MACE-MPA-0 (machine-learned potential) gives Zr2ZnAl in Pmmm (remark: without LO-TO splitting) a highest-frequency Γ mode without LO–TO splitting of 259 cm-1. MACE-MPA-0 (machine-learned potential) gives Na5AuAs2 in R-3m (remark: without LO-TO splitting) a highest-frequency Γ mode without LO–TO splitting of 200 cm-1. MACE-MPA-0 (machine-learned potential) gives SrCaO4 in C2 (remark: without LO-TO splitting) a highest-frequency Γ mode without LO–TO splitting of 811 cm-1. MACE-MPA-0 (machine-learned potential) predicts that KCuMnCl6 in P312 (remark: without LO-TO splitting) has a highest-frequency Γ mode without LO–TO splitting of 276 cm-1. MACE-MPA-0 (machine-learned potential) gives V4Ni3 in P6/mmm (remark: without LO-TO splitting) a highest-frequency Γ mode without LO–TO splitting of 346 cm-1. DFT (PBEsol) predicts that Nb6WPd in I4/mmm (remark: without LO-TO splitting) has a highest-frequency Γ mode without LO–TO splitting of 240 cm-1. SevenNet-l3i5 (machine-learned potential) gives CuSnSb in P3m1 (remark: doubtful: it relaxed to a cell whose proportions differ from the given one's by over 8%; without LO-TO splitting) a highest-frequency Γ mode without LO–TO splitting of 153 cm-1. PET-OMat-S+D3(BJ) (machine-learned potential) predicts that Al3Se2S in P3m1 (remark: without LO-TO splitting) has a highest-frequency Γ mode without LO–TO splitting of 466 cm-1. PET-OMAD-S (machine-learned potential) predicts that LiNbIrIn in F-43m (remark: without LO-TO splitting) has a highest-frequency Γ mode without LO–TO splitting of 390 cm-1. PET-OMAD-S+D3(BJ) (machine-learned potential) predicts that LuCuP2Se6 in P-31c (remark: without LO-TO splitting) has a highest-frequency Γ mode without LO–TO splitting of 459 cm-1. SevenNet-0 (machine-learned potential) gives Y2Ni4AlGe3 in P-4m2 (remark: without LO-TO splitting) a highest-frequency Γ mode without LO–TO splitting of 305 cm-1. rVV10 predicts that Ag2PdHg2Cl8 in C2/m (remark: without LO-TO splitting) has a highest-frequency Γ mode without LO–TO splitting of 329 cm-1. PET-MAD-S 1.6 (machine-learned potential) gives Sr4Zn3Ga in Pmm2 (remark: without LO-TO splitting) a highest-frequency Γ mode without LO–TO splitting of 198 cm-1. PET-OMat-S (machine-learned potential) predicts that Sc2ZrIn in P4/mmm (remark: without LO-TO splitting) has a highest-frequency Γ mode without LO–TO splitting of 203 cm-1. DFT (PBEsol) predicts that CdHg3STe3 in Amm2 (remark: without LO-TO splitting) has a highest-frequency Γ mode without LO–TO splitting of 224 cm-1. r2SCAN meta-GGA predicts that CoPt2In3 in P-3m1 (remark: doubtful; without LO-TO splitting) has a highest-frequency Γ mode without LO–TO splitting of 162 cm-1. DFT (PBEsol) predicts that LiTiIrSn in F-43m (remark: without LO-TO splitting) has a highest-frequency Γ mode without LO–TO splitting of 408 cm-1. PET-OMAD-S (machine-learned potential) gives BaCaIn2Bi4 in Imma (remark: without LO-TO splitting) a highest-frequency Γ mode without LO–TO splitting of 145 cm-1. DFT (PBEsol) predicts that PbGeAs2 in P-4m2 (remark: without LO-TO splitting) has a highest-frequency Γ mode without LO–TO splitting of 227 cm-1. SevenNet-0 (machine-learned potential) predicts that Rb2NbBr2I4 in C2/m (remark: without LO-TO splitting) has a highest-frequency Γ mode without LO–TO splitting of 225 cm-1. SevenNet-l3i5+D3(BJ) (machine-learned potential) gives LiO2I in P42/ncm (remark: without LO-TO splitting) a highest-frequency Γ mode without LO–TO splitting of 525 cm-1. PET-OMAD-S (machine-learned potential) gives Rb4KNaBi2 in P-6m2 (remark: without LO-TO splitting) a highest-frequency Γ mode without LO–TO splitting of 132 cm-1. PET-OMAD-S (machine-learned potential) gives CdMg2S2Se in R3m (remark: without LO-TO splitting) a highest-frequency Γ mode without LO–TO splitting of 330 cm-1. MACE-MPA-0 (machine-learned potential) gives Pt2CuAgGa4 in Pm (remark: without LO-TO splitting) a highest-frequency Γ mode without LO–TO splitting of 205 cm-1.